Within DFT (r2SCAN), TiNbB₃ (Cmcm) is found to have a mean Bader charge (Ti) of 1.54 e, a mean Bader charge (Nb) of 1.05 e and a mean Bader charge (B) of -0.86 e.
ordered MgIn₄.₅Ga₀.₅ (P4/mmm) was studied in DFT (r2SCAN), where its mean Bader charge (Mg) equals 1.43 e, its mean Bader charge (In) equals -0.31 e and its mean Bader charge (Ga) equals -0.11 e.
Within DFT (r2SCAN), ZrZnAl₂ (P4/mmm) is found to have a mean Bader charge (Zr) of 0.97 e, a mean Bader charge (Zn) of -0.74 e and a mean Bader charge (Al) of -0.11 e.
Cs3K(O2)3 (R-3c) was studied in DFT (r2SCAN), where its mean Bader charge (Cs) equals 0.85 e, its mean Bader charge (K) equals 0.86 e and its mean Bader charge (O) equals -0.57 e.
Zn3Ta14S24 (P1) was studied in DFT (r2SCAN), where its mean Bader charge (Zn) equals 0.95 e, its mean Bader charge (Ta) equals 1.61 e and its mean Bader charge (S) equals -1.06 e.
Within r²SCAN+rVV10, InMoS₂ (P6₃/mmc) is found to have a mean Bader charge (In) of 0.24 e, a mean Bader charge (Mo) of 1.28 e and a mean Bader charge (S) of -0.76 e.
BaSrPbCl₆ (P-31c) was studied in r²SCAN+rVV10, where its mean Bader charge (Ba) equals 1.64 e, its mean Bader charge (Sr) equals 1.63 e, its mean Bader charge (Pb) equals 1.34 e and its mean Bader charge (Cl) equals -0.77 e.
Within DFT (r2SCAN), Sc₃Re₂Si₄ (C2/c) is found to have a mean Bader charge (Sc) of 1.53 e, a mean Bader charge (Re) of -0.92 e and a mean Bader charge (Si) of -0.68 e.
Y₃Au₄ (R-3) was studied in DFT (r2SCAN), where its mean Bader charge (Y) equals 1.79 e and its mean Bader charge (Au) equals -1.34 e.
Within DFT (r2SCAN), YPdPb (P-62m) is found to have a mean Bader charge (Y) of 1.69 e, a mean Bader charge (Pd) of -1.21 e and a mean Bader charge (Pb) of -0.48 e.
NiAgAu₂ (P4/mmm) was studied in DFT (r2SCAN), where its mean Bader charge (Ni) equals 0.37 e, its mean Bader charge (Ag) equals 0.21 e and its mean Bader charge (Au) equals -0.29 e.
Zr₂Cu₂In (P4₂/mnm) was studied in DFT (r2SCAN), where its mean Bader charge (Zr) equals 1.36 e, its mean Bader charge (Cu) equals -1.09 e and its mean Bader charge (In) equals -0.54 e.
Zr₃Al₂ (P4/mbm) was studied in DFT (r2SCAN), where its mean Bader charge (Zr) equals 0.85 e and its mean Bader charge (Al) equals -1.28 e.
Y₆Fe₂Sn (Immm) was studied in DFT (r2SCAN), where its mean Bader charge (Y) equals 1.07 e, its mean Bader charge (Fe) equals -2.02 e and its mean Bader charge (Sn) equals -2.39 e.
Within r²SCAN+rVV10, ordered Mg₀.₂Hg₀.₈S (I-4m2) is found to have a mean Bader charge (Mg) of 1.68 e, a mean Bader charge (Hg) of 0.59 e and a mean Bader charge (S) of -0.81 e.
ordered CdTe₀.₇₅Se₀.₂₅ (R3m) was studied in r²SCAN+rVV10, where its mean Bader charge (Cd) equals 0.66 e, its mean Bader charge (Te) equals -0.60 e and its mean Bader charge (Se) equals -0.82 e.
Hf3Ti3In2 (Immm) was studied in DFT (r2SCAN), where its mean Bader charge (Hf) equals 0.02 e, its mean Bader charge (Ti) equals 0.55 e and its mean Bader charge (In) equals -0.85 e.
Within DFT (r2SCAN), Y2IrCuGa4 (Amm2) is found to have a mean Bader charge (Y) of 1.67 e, a mean Bader charge (Ir) of -1.70 e, a mean Bader charge (Cu) of -0.73 e and a mean Bader charge (Ga) of -0.23 e.
NaCa₂Al₂(PO₄)₂(OH)F₄·2H₂O (P2₁/m) was studied in DFT (r2SCAN), where its mean Bader charge (Na) equals 0.90 e, its mean Bader charge (Ca) equals 1.69 e, its mean Bader charge (Al) equals 2.62 e, its mean Bader charge (H) equals 0.65 e, its mean Bader charge (P) equals 3.88 e and its mean Bader charge (O) equals -1.55 e.
Within r²SCAN+rVV10, Cs₇TaO₆ (Ibam) is found to have a mean Bader charge (Cs) of 0.78 e, a mean Bader charge (Ta) of 2.70 e and a mean Bader charge (O) of -1.36 e.
Within r²SCAN+rVV10, Ba₂NpSe₂S₂ (I4/mmm) is found to have a mean Bader charge (Ba) of 1.52 e, a mean Bader charge (Np) of 1.93 e, a mean Bader charge (Se) of -1.27 e and a mean Bader charge (S) of -1.22 e.
CrRh₂Zn (Fm-3m) was studied in DFT (r2SCAN), where its mean Bader charge (Cr) equals 1.01 e, its mean Bader charge (Rh) equals -0.69 e and its mean Bader charge (Zn) equals 0.38 e.
Within DFT (r2SCAN), KGaAsH (P3m1) is found to have a mean Bader charge (K) of 0.79 e, a mean Bader charge (Ga) of 0.76 e, a mean Bader charge (As) of -1.02 e and a mean Bader charge (H) of -0.53 e.
RhAu8 (I4/mmm) was studied in DFT (r2SCAN), where its mean Bader charge (Rh) equals 0.13 e and its mean Bader charge (Au) equals -0.02 e.
Y3Sc7Ni4 (C2/m) was studied in DFT (r2SCAN), where its mean Bader charge (Y) equals 1.36 e, its mean Bader charge (Sc) equals 0.86 e and its mean Bader charge (Ni) equals -2.53 e.
Within DFT (r2SCAN), Dy3AlC (Pm-3m) is found to have a mean Bader charge (Dy) of 1.44 e, a mean Bader charge (Al) of -2.11 e and a mean Bader charge (C) of -2.22 e.
PtCrPaO₆ (P-31c) was studied in DFT (r2SCAN), where its mean Bader charge (Pt) equals 1.53 e, its mean Bader charge (Cr) equals 1.93 e, its mean Bader charge (Pa) equals 2.94 e and its mean Bader charge (O) equals -1.07 e.
Within r²SCAN+rVV10, C12H9AgN4O3 (P-1) is found to have a mean Bader charge (Ag) of 0.64 e, a mean Bader charge (C) of 0.25 e, a mean Bader charge (O) of -0.58 e, a mean Bader charge (N) of -0.76 e and a mean Bader charge (H) of 0.13 e.
Yb2CdPb (Fm-3m) was studied in DFT (r2SCAN), where its mean Bader charge (Yb) equals 1.24 e, its mean Bader charge (Cd) equals -0.94 e and its mean Bader charge (Pb) equals -1.55 e.
Within DFT (r2SCAN), Fr2Ba2(CO3)3 (I213) is found to have a mean Bader charge (Fr) of 0.91 e, a mean Bader charge (Ba) of 1.68 e, a mean Bader charge (C) of 2.30 e and a mean Bader charge (O) of -1.34 e.
ordered La₃SbTe₁.₅S₀.₅ (C2/m) was studied in r²SCAN+rVV10, where its mean Bader charge (La) equals 1.53 e, its mean Bader charge (Sb) equals -1.70 e, its mean Bader charge (Te) equals -1.38 e and its mean Bader charge (S) equals -1.64 e.
Within r²SCAN+U, SrNi₃Rh₄O₁₂ (Im-3) is found to have a mean Bader charge (Sr) of 1.62 e, a mean Bader charge (Ni) of 1.40 e, a mean Bader charge (Rh) of 1.58 e and a mean Bader charge (O) of -1.01 e.